When MoCo6Cd4O16 (No. 42) is calculated with PBE+U, the maximum atom-resolved spin moment is 2.980 Bohr magnetons. We ran r²SCAN on Th3Ge2 (No. 127) (under biaxial strain of -2.25% in the (001) plane) and found that its minimum optical phonon frequency ω_min at the Γ point (imaginary modes negative) is 62.11 1/cm.